First-principles data

Task: estimate the DFT-HSE06 result for a near-interface O_i at the GaN(1-100)/SiO<sub>2</sub> interface (0.6 Å into the amorphous SiO2 from interface 1, bonded to 2 Si at charge 0) (remark: one site in one model; shallow levels aren't counted; the defect moves or rebonds away from this site).
Answer: stable charge across the gap of GaN 0.00 e

Q: What does HISS give for an N vacancy with added O near the interface of Si3N4 on the polar faces of GaN (1.4 Å into the GaN from interface 1, the Ga face, (0001), of GaN against Si3N4) (remark: one site in one model; shallow levels aren't counted)?
A: The stable charge across the gap of GaN is 1 e.